AgMgLa [I4/mmm] was studied in GGA-PBEsol, where its near-Fermi-level density of states (DOS, window half-width ≈ 0.2 eV) equals 1.022 states/eV per atom, its GH equals 7.86 GPa, its E_VRH equals 22.37 GPa, its elastic constant C11 equals 54.23 GPa, its elastic constant C12 equals 47.24 GPa and its elastic constant C13 equals 44.22 GPa. PtSnTiTe6 [P3m1] was studied in optB88-vdW, where its near-Fermi-level density of states (DOS, window half-width ≈ 0.2 eV) equals 0.628 states/eV per atom. Within rVV10, Sn2PtS3Se3 [Cm] (at 3 GPa) is found to have a calculated Eg^dir of 0.694 eV. Within HSE06+D3, ZrAs2O6F2 [P-3m1] (at 8 GPa) (remark: without LO-TO splitting) is found to have a top zone-centre optical mode of 1075 cm^-1.